{"formula": "amorphous InGaZnO4 cooled from the melt at 270 K/ps", "case": "In atom (bonded to 5 O; to 6 O without the defect; 2.37 Å from the defect) at an O vacancy (charge +2; the missing O was bonded to 2 In and 2 Zn; nearest metals In at 2.4 Å, Zn at 2.4 Å, In at 2.4 Å, Zn at 2.5 Å and Zn at 3.2 Å)", "xc": "LAK on r2SCAN geometries", "remark": "such values missed their lab check, which had only other elements; a learned potential made the glass; the sign means little, as η is near 1", "¹¹⁵In quadrupole coupling C_Q (eQV_zz/h) [MHz]": 187}